formula; space group; case; theory; electron affinity χ [eV]
Cd2HgTe3; Pmn21; (100) surface, 9.2 Å film; GGA-PBEsol; 4.03
Ga2Al3PAs4; R3m; (11-20) surface, 6.0 Å film; HISS; 4.82